First-principles data

DFT-PBEsol predicts that FeB-type HfSi [Pnma] (+1.5% biaxial strain in the (001) plane, other dimensions held) has a density of states within about 0.2 eV of the Fermi energy of 0.225 states/eV per atom and an average in-plane stress (tensile positive) of 5.315 GPa.

rev-vdW-DF2 predicts that monoclinic PtVGeSi [Pm] (+1.5% (001) biaxial strain) has a density of states within about 0.2 eV of the Fermi energy of 0.663 states/eV per atom, an energy difference ΔE with respect to the unstrained lattice of 4.637 meV per atom and an average in-plane stress (tensile positive) of 2.892 GPa.

LDA (VWN) gives ZrS [P63/mmc] (remark: doubtful) a density of states within about 0.2 eV of the Fermi energy of 0.364 states/eV per atom and an average electron speed at the Fermi level of 4.416 10⁵ m/s.

DFT-PBE predicts that rhombohedral WMo [R3̄m] (at the lattice parameters of NbMo) has a density of states within about 0.2 eV of the Fermi energy of 0.749 states/eV per atom and an average electron speed at the Fermi level of 6.990 10⁵ m/s.

AM05 predicts that CrB-type CaSi (-3% strain along the [010] axis, no transverse cell relaxation) has a density of states within about 0.2 eV of the Fermi energy of 0.430 states/eV per atom and an average electron speed at the Fermi level of 3.500 10⁵ m/s.

DFT-PBEsol predicts that tetragonal ZrTaB₂ [P4/mmm] has a density of states within about 0.2 eV of the Fermi energy of 0.315 states/eV per atom and an average electron speed at the Fermi level of 7.681 10⁵ m/s.

DFT-PBE predicts that hexagonal Co₂Si [P6₃/mmc] has a density of states within about 0.2 eV of the Fermi energy of 0.927 states/eV per atom.

DFT-r2SCAN predicts that In2PSb [P3m1] (at 3 GPa) has a density of states within about 0.2 eV of the Fermi energy of 0.017 states/eV per atom.

DFT-PBE gives rhombohedral TiVC₂ [R3̄m] (+2.25% shear deformation between [11̄00] and [0001]) a density of states within about 0.2 eV of the Fermi energy of 0.425 states/eV per atom, an average electron speed at the Fermi level of 4.009 10⁵ m/s, an energy difference ΔE with respect to the unstrained lattice of 3.194 meV per atom and a stress in shear of 4.847 GPa.

optB86b-vdW predicts that Pb2NbHfO6 [P4/mmm] has a density of states within about 0.2 eV of the Fermi energy of 0.391 states/eV per atom.

DFT-PBEsol gives orthorhombic Ti₂CN [Pmm2] a density of states within about 0.2 eV of the Fermi energy of 0.752 states/eV per atom and an average electron speed at the Fermi level of 2.314 10⁵ m/s.

DFT-PBEsol gives rhombohedral TiIrSi₄ [R3̄m] (at the lattice parameters of TiNiSi₄) a density of states within about 0.2 eV of the Fermi energy of 0.338 states/eV per atom.

DFT-PBEsol predicts that orthorhombic LaCrGe₂ [Cmcm] (+1.12% shear deformation between [100] and [001]) has a density of states within about 0.2 eV of the Fermi energy of 0.633 states/eV per atom, a spin polarization around the Fermi energy of -13.77 %, a maximum site-projected spin moment of 2.723 μ_B, an energy difference ΔE with respect to the unstrained lattice of 0.151 meV per atom and a stress in shear of 0.210 GPa.

DFT-PBEsol predicts that cubic TiCoMoAl [F4̄3m] has a density of states within about 0.2 eV of the Fermi energy of 1.173 states/eV per atom, a spin polarization around the Fermi energy of -9.52 % and a maximum site-projected spin moment of 1.276 μ_B.

rev-vdW-DF2 predicts that trigonal Ge₃Si₂C₃ [P3m1] has a density of states within about 0.2 eV of the Fermi energy of 0.200 states/eV per atom.

DFT (LDA) gives Ti2Nb2VN5 [R3m] (+0.5% biaxial strain in the (0001) plane) a density of states within about 0.2 eV of the Fermi energy of 0.479 states/eV per atom, an energy difference ΔE with respect to the unstrained lattice of 0.765 meV per atom and an average in-plane stress (tensile positive) of 2.633 GPa.

rev-vdW-DF2 predicts that trigonal Pb₅C₃Ge₂ [P3m1] (under 1.5 GPa) has a density of states within about 0.2 eV of the Fermi energy of 0.292 states/eV per atom.

DFT-PBE predicts that monoclinic Ni₃Sn₂Bi₂ [Cm] (+2% strain applied along the [100] axis) has a density of states within about 0.2 eV of the Fermi energy of 0.519 states/eV per atom, an energy difference ΔE with respect to the unstrained lattice of 2.531 meV per atom and a uniaxial stress (tension positive) of 1.875 GPa.

DFT-PBEsol gives tetragonal Ti₂CoCu [P4/mmm] (-2% strain applied along the [100] axis) a density of states within about 0.2 eV of the Fermi energy of 1.139 states/eV per atom, an average electron speed at the Fermi level of 2.832 10⁵ m/s, an energy difference ΔE with respect to the unstrained lattice of 2.429 meV per atom and a uniaxial stress (tension positive) of -2.649 GPa.

DFT-PBE predicts that B2 ScAl [Pm-3m] has a density of states within about 0.2 eV of the Fermi energy of 0.419 states/eV per atom, a Hill shear modulus of 40.15 GPa, an E_VRH of 102.4 GPa, an elastic constant C11 of 90.70 GPa, an elastic constant C12 of 68.54 GPa and an elastic constant C44 of 87.66 GPa.

LAK predicts that Cu3Au-type HfRh₃ has a density of states within about 0.2 eV of the Fermi energy of 0.798 states/eV per atom and an average electron speed at the Fermi level of 4.654 10⁵ m/s.

optB88-vdW gives HfWS4 [C2/m] (on the lattice of HfZrS4) a density of states within about 0.2 eV of the Fermi energy of 0.740 states/eV per atom.

DFT-r2SCAN gives rhombohedral CoNi₃Si₄ [R3] (-2% (0001) biaxial strain) a density of states within about 0.2 eV of the Fermi energy of 0.255 states/eV per atom.

DFT-PBE gives tetragonal BaRuBi₂ [I4/mmm] (remark: doubtful) a density of states within about 0.2 eV of the Fermi energy of 0.445 states/eV per atom.